crystal & space group & system & functional & remark & formation energy [eV] \\
\hline
Ti6PtNiSi8 & Pm & neutral Pt-on-Si antisite (site 4 of 8), 32-atom cell, from the pure elements & LDA & doubtful: it includes the strain energy of another functional's geometry & -0.54 \\
trigonal Ta$_{3}$NbW$_{2}$C$_{3}$ & P3m1, #156 & neutral W-site vacancy (site 1 of 2), 36-atom host supercell, chemical potentials taken from the elemental phases & PBEsol & - & 2.97 \\
Mg6YTi & P4/mmm & neutral Ti-on-Y antisite, 32-atom cell, from the pure elements & LDA & doubtful: it includes the strain energy of another functional's geometry & 1.38 \\
rhombohedral Sr$_{3}$Sb$_{2}$S$_{4}$Te$_{2}$ & R$\bar{3}$m, #166 & neutral S-site vacancy (next to 3 Sb and 3 Sr), 33-atom host supercell, chemical potentials taken from the elemental phases & rev-vdW-DF2 & doubtful: it relaxed to a cell whose proportions differ from the given one's by over 8% & 2.83 \\